Simulation summary

Task: estimate the r2SCAN result for the (110) surface of V4Cr5 (space group I4/mmm) (12.2 Å film).
Answer: electronic density of states near the Fermi level (within about 0.2 eV) 0.876 states/eV per atom

Task: estimate the HSE12 result for a (110) film of YScAgCu (about 10 Å thick, with Lu for the outermost Y).
Answer: electronic density of states near the Fermi level (within about 0.2 eV) 0.593 states/eV per atom